Calculated properties

Q: What does r²SCAN+rVV10 give for a Nb atom (bonded to 5 Cl, and to O of the surface) of intact adsorbed NbCl5 on amorphous HfO$_2$ surface with OH at an areal density of 6.7 nm⁻² (surface concentration Γ = 0.84 nm⁻²) (remark: one small patch, and a learned potential made the glass; a bond of the surface opens)?
A: The shortest bond length Nb-Cl is 2.31 Å, the longest bond length Nb-Cl is 2.65 Å, the bond length Nb-O (to the surface) is 1.87 Å and the height above the adsorbate-free surface's top heavy atom is 1.8 Å.

Task: estimate the r²SCAN result for one impact of a neutral 25 eV H atom on (100)-oriented Si slab with a 2×1 reconstruction and every dimer atom singly terminated by Cl (normal incidence, aimed 0.1 Å from the highest Si atom, on a line passing 0.75 Å from an Cl 1.9 Å above the top and 0.10 Å from an Si at the top, slab at 0 K, at the moment of greatest force on the projectile) (remark: not checked against measurements; one trajectory, not a mean).
Answer: potential energy (relative to the slab at rest and the projectile far away) 14.46 eV